Compound; Space group; System; Theory; Remark; Result
Li3Ti3V5Co8Si8; Pmm2, orthorhombic; -; r2SCAN; -; cell volume per atom 12.4 Å³/atom
Sc2RuAl3; P63/mmc; -; r2SCAN; the magnetic order is undecided; "largest atomic magnetic moment 0.13 μB; spontaneous magnetization 0.05 T; unsigned degree of spin polarisation at E_F 21 %; energetic preference for ferromagnetism over the lowest-lying alternative ordering 1 meV per magnetic atom"
MgZnSi2P4; I-4, tetragonal; (102) face; r2SCAN; -; E_surf 0.94 J m-2
CsNb4O10; P21/c, monoclinic; -; r2SCAN; the magnetic order is undecided; "largest atomic magnetic moment 0.11 μB; spontaneous magnetization 0.04 T; unsigned degree of spin polarisation at E_F 41 %; energetic preference for ferromagnetism over the lowest-lying alternative ordering 3 meV per magnetic atom"
La3Cu3Sb4; I-43d, cubic; -; the study of doping limits (r2SCAN, against HSE06's band edges); -; "n-type pinning energy below the CBM 0.06 eV; p-type dopability limit above the valence band edge -0.56 eV; minimum of the electron and hole doping limits -0.56 eV"
Ni3Mn3(AsO4)4; R32, rhombohedral; -; r2SCAN+U; -; "D_calc 5.12 g cm⁻³; formation energy with respect to competing phases 26 meV per atom"
Hf13Mo3N16; P3m1, trigonal; -; r2SCAN; -; "D_calc 12.96 g cm⁻³; formation energy with respect to competing phases 146 meV per atom; cohesion energy 7.08 eV/atom; DOS at the Fermi level 0.27 per eV per atom"
Ni2Zr25Br48; R3m, rhombohedral; (11-20) face; r2SCAN+rVV10; -; E_surf 0.88 J m-2
La8Bi7IO32; P1, triclinic; -; HSE06; -; E_f -1.92 eV/atom
FeO(ClO4); C2/c, monoclinic; (130) face; r2SCAN+U+rVV10; -; E_surf 0.26 J m-2
BaIrO2; Cmcm, orthorhombic; (110) face; r2SCAN; -; work function Φ 1.95 eV
Li3Nb2VO6; Cmcm, orthorhombic; interstitial H atom (H_i); r2SCAN, against HSE06's band edges; -; "donor level below the CBM 1.12 eV; min(E_T − E_V, E_C − E_T) for the deepest defect level 0.77 eV; formation energy of H_i⁺ at the VBM 1.77 eV"